Within hybrid DFT (HSE06), tetragonal CuSc2Mg2 (I4/mmm) (-0.5% strain applied along the [100] axis) is found to have a density of electronic states g(E) within roughly 0.2 eV on either side of the Fermi level of 0.413 states/eV per atom.
Within PET-OMAD-S (machine-learned potential), monoclinic Pb5SrTe6 (C2/m) (at 1.5 gigapascals) is found to have a V/N of 32.8 A^3/atom.